DFT results

Q: What does SevenNet-0 (machine-learned potential) give for Ca6Ge2SO (space group Fm-3m)?
A: The bulk modulus is 45 GPa.

Task: estimate the DFT-PBEsol result for MgO (space group Fm-3m).
Answer: bulk modulus 161 GPa
In experiments on MgO (Fm-3m), the bulk modulus is 162 GPa (300 K).

Q: What does PET-MAD-S 1.6+D3(BJ) (machine-learned potential) give for SnPtS4 (space group C2/m)?
A: The bulk modulus is 45 GPa.

Q: What does SevenNet-0 (machine-learned potential) give for Hf2TiMoSi8 (space group P2)?
A: The bulk modulus is 149 GPa.

Task: estimate the PET-OMat-S+D3(BJ) (machine-learned potential) result for Bi2InSbTeSe5 (space group Cm).
Answer: bulk modulus 34 GPa

Q: What does SevenNet-0 (machine-learned potential) give for Sn3Si4Ge (space group R3)?
A: The bulk modulus is 53 GPa.

Q: What does DFT-PBEsol give for cubic AlAs?
A: The bulk modulus is 72 GPa.
Experimentally, it has a bulk modulus of 77 GPa (zincblende).

Task: estimate the PET-MAD-S 1.6 (machine-learned potential) result for BeCdSn2P4 (space group I-4).
Answer: bulk modulus 69 GPa

Task: estimate the r2SCAN+rVV10 result for chalcopyrite AgInSe2.
Answer: bulk modulus 54 GPa
In the lab, it shows a bulk modulus of 42 GPa (chalcopyrite).

Q: What does MACE-MPA-0 (machine-learned potential) give for HfTiC (space group Cmmm)?
A: The bulk modulus is 182 GPa.

Task: estimate the PET-OMat-S (machine-learned potential) result for In5Al3P2Sb6 (space group Pm).
Answer: bulk modulus 45 GPa

Task: estimate the PET-MAD-S 1.6 (machine-learned potential) result for TaNbN2 (space group Imm2).
Answer: bulk modulus 272 GPa

Task: estimate the CHGNet 0.3.0 (machine-learned potential) result for TaNb2VO8 (space group P-1).
Answer: bulk modulus 154 GPa

Q: What does PET-OMat-S (machine-learned potential) give for WMo2Si6 (space group C222)?
A: The bulk modulus is 203 GPa.

Task: estimate the PET-OMat-S (machine-learned potential) result for Y3C2Br (space group P-3m1).
Answer: bulk modulus 76 GPa

Q: What does PET-OMat-S (machine-learned potential) give for HfTa2NbC4 (space group C2/m)?
A: The bulk modulus is 284 GPa.

Q: What does PET-OMat-S (machine-learned potential) give for CdNiS2 (space group P3m1)?
A: The bulk modulus is 64 GPa.

Q: What does PET-OMAD-S (machine-learned potential) give for Cd2HgSeTe2 (space group P3m1)?
A: The bulk modulus is 43 GPa.

Q: What does PET-OMAD-S (machine-learned potential) give for Zn6Te5Se (space group P-4m2)?
A: The bulk modulus is 50 GPa.

Q: What does DFT-PBE give for Cs2CaZnBr6 (space group Fm-3m)?
A: The bulk modulus is 23 GPa.

Q: What does DFT-PBE give for NiBi2 (space group C2/m)?
A: The bulk modulus is 47 GPa.

Task: estimate the PBEsol+D3(BJ) result for HgTe (space group F-43m).
Answer: bulk modulus 48 GPa
Experimentally, it has a bulk modulus of 43 GPa (zincblende).

Task: estimate the MACE-MPA-0 (machine-learned potential) result for ZrTi2VC2N2 (space group P2/m).
Answer: bulk modulus 268 GPa

Task: estimate the rigid-ion Morse (force field) result for TiSn3O8 (space group C222).
Answer: bulk modulus 173 GPa

Q: What does DFT-PBEsol give for CaSiGe (space group R3m)?
A: The bulk modulus is 60 GPa.

Task: estimate the MACE-MPA-0 (machine-learned potential) result for LuGaAl2O6 (space group R3).
Answer: bulk modulus 192 GPa

Q: What does DFT-PBEsol give for Pt (space group Fm-3m)?
A: The bulk modulus is 291 GPa.
As measured, it has a bulk modulus of 280 GPa (polycrystal, annealed, commercial purity).

Task: estimate the PBE+D3 result for zinc-blende CdSe.
Answer: bulk modulus 50 GPa
As measured, CdSe (P63mc) has a bulk modulus of 55 GPa.

Q: What does PET-OMAD-S+D3(BJ) (machine-learned potential) give for Sc4Sb3AsSe8Te4 (space group R3m)?
A: The bulk modulus is 53 GPa.

Task: estimate the SevenNet-l3i5 (machine-learned potential) result for Sr3CaAl6O13 (space group R3m).
Answer: bulk modulus 85 GPa

Task: estimate the MACE-MPA-0+D3(BJ) (machine-learned potential) result for La3YO4I4 (space group I4mm).
Answer: bulk modulus 36 GPa

Task: estimate the PET-MAD-S 1.6+D3(BJ) (machine-learned potential) result for In5GaSe6 (space group Cm).
Answer: bulk modulus 30 GPa